DFT results

* trigonal cesium scandium manganese bromide CsScMnBr6 [P312]: DD-r²SCANH highest spin magnetic moment among all atomic sites 4.625 μ_B
* monoclinic neptunium silicide NpSi2 [C2/c], +4.5% (001) biaxial strain: DFT (LDA) (remark: doubtful: the result may have an error that comes from the set-up or the analysis) highest spin magnetic moment among all atomic sites 3.409 μ_B
* Na2BiFeO4 [P2/m]: CAM-B3LYP highest spin magnetic moment among all atomic sites 4.173 μ_B
* trigonal K2BaMnV2O8 [P-3m1], under biaxial strain of +2% in the (11-20) plane, other dimensions fixed: mBJ highest spin magnetic moment among all atomic sites 4.487 μ_B
* monoclinic magnesium vanadium fluoride MgVF5 [C2/c], same cell size and shape as MgInF5: DFT (LDA) highest spin magnetic moment among all atomic sites 1.871 μ_B
* cubic K2ReCl6, uniaxial [001] strain of +3%: TASK (remark: not the ground state) highest spin magnetic moment among all atomic sites 2.469 μ_B [expt.: unstrained K2ReCl6 (Fm-3m): ordered moment = 2.7 μB (for Re, neutron diffraction)]
* rhombohedral SrFeSb2O6 [R3]: PBEsol+SOC highest spin magnetic moment among all atomic sites 3.643 μ_B, highest atom-resolved orbital moment mL in absolute value 0.041 μ_B
* trigonal sodium iridium fluoride Na2IrF6 [P-31m]: r²SCAN+rVV10 highest spin magnetic moment among all atomic sites 0.600 μ_B
* tetragonal intermetallic ErZrBi [P4/nmm], external pressure of 1.5 GPa: r²SCAN+SOC highest spin magnetic moment among all atomic sites 2.552 μ_B, highest atom-resolved orbital moment mL in absolute value 1.991 μ_B
* tetragonal vanadium thallium fluoride VTl2F4 [I4/mmm]: hybrid DFT (HSE06) highest spin magnetic moment among all atomic sites 2.693 μ_B
* rhombohedral thulium cesium telluride TmCsTe2 [R-3m]: HSEsol highest spin magnetic moment among all atomic sites 1.982 μ_B
* zircon GdVO4, uniaxial [110] strain of +0.5%: DFT-PBEsol highest spin magnetic moment among all atomic sites 6.784 μ_B, ΔE vs. the undeformed cell 0.045 meV/atom, axial stress under uniaxial loading (tensile positive) 0.243 GPa
* rhombohedral scandium titanium indium oxide Sc2TiInO6 [R3]: hybrid DFT (HSE06) highest spin magnetic moment among all atomic sites 0.811 μ_B
* orthorhombic lithium magnesium iron oxide LiMgFeO3 [Imm2], uniaxial [001] strain of +1.5%: LMBJ highest spin magnetic moment among all atomic sites 4.089 μ_B
* tetragonal intermetallic Ru6CoNi3 [P4mm], -3.6% (001) biaxial strain: vdW-DF-cx (remark: doubtful) highest spin magnetic moment among all atomic sites 0.621 μ_B
* hexagonal vanadium molybdenum selenide V2MoSe6 [P-6m2]: SOGGA highest spin magnetic moment among all atomic sites 0.819 μ_B
* trigonal Sr2CoZnO2S2 [P3m1]: DFT-PBEsol highest spin magnetic moment among all atomic sites 2.240 μ_B
* trigonal lithium manganese copper oxide Li14MnCuO9 [P3], +1% (0001) biaxial strain: hybrid DFT (HSE06) highest spin magnetic moment among all atomic sites 3.935 μ_B
* orthorhombic intermetallic Cr3Pt13 [Amm2], same cell size and shape as Cr3Ir13: DFT-PBEsol (remark: doubtful) highest spin magnetic moment among all atomic sites 2.095 μ_B
* tetragonal ZnCrSi4O10 [P4/ncc]: DFT (r2SCAN) highest spin magnetic moment among all atomic sites 3.269 μ_B
* CsNiO2 [Cmcm], spins alternating (110) planes: DFT (r2SCAN) highest spin magnetic moment among all atomic sites 0.632 μ_B, ΔE relative to the ferromagnetic (FM) start -0.83 meV per Ni atom
* trigonal cesium lithium rhenium oxide Cs2Li4ReO6 [P-3m1], same cell size and shape as Cs2Li4UO6: hybrid DFT (HSE06) (remark: doubtful: two programs disagree under PBEsol) highest spin magnetic moment among all atomic sites 0.457 μ_B
* hexagonal yttrium cobalt indium sulfide Y3CoInS7 [P6_3]: hybrid DFT (HSE06) (remark: doubtful: the run may have ended in a false, metastable or unconverged electronic or spin state) highest spin magnetic moment among all atomic sites 1.182 μ_B
* monoclinic sodium scandium chromium selenide Na2ScCrSe4 [P2/m], 120° spiral spin structure: DFT-PBEsol highest spin magnetic moment among all atomic sites 2.890 μ_B, energy relative to the ferromagnetically initialized state 10.98 meV per Cr atom
* SrFeAlSe4 [P4/nbm]: rSCAN highest spin magnetic moment among all atomic sites 3.744 μ_B
* trigonal V2Re2S3Te5 [P3m1], same cell size and shape as Mo2Re2S3Te5: hybrid DFT (HSE06) (remark: doubtful) highest spin magnetic moment among all atomic sites 1.528 μ_B
* hexagonal neptunium iodide NpI3 [P6_3/m]: DFT-PBEsol (remark: not the ground state) highest spin magnetic moment among all atomic sites 3.868 μ_B
* rhombohedral cobalt nickel vanadium sulfide Co4NiVS8 [R3m], +1% (0001) biaxial strain: hybrid DFT (HSE06) (remark: doubtful) highest spin magnetic moment among all atomic sites 2.442 μ_B
* Mn2GeCl6 [C2/m], spins 90° spiral: DFT (LDA) highest spin magnetic moment among all atomic sites 4.354 μ_B, energy relative to the ferromagnetically initialized state -28.14 meV per Mn atom
* triclinic C12H36Cl12O6S6Tc3 [P-1]: DFT (LDA) highest spin magnetic moment among all atomic sites 2.232 μ_B
* 2H-VTe2: DFT (r2SCAN) highest spin magnetic moment among all atomic sites 1.232 μ_B
* trigonal lead molybdenum fluoride PbMoF6 [P312], uniaxial [0001] strain of +3%: DFT-PBEsol highest spin magnetic moment among all atomic sites 1.646 μ_B, ΔE vs. the undeformed cell 1.427 meV/atom, axial stress under uniaxial loading (tensile positive) 0.861 GPa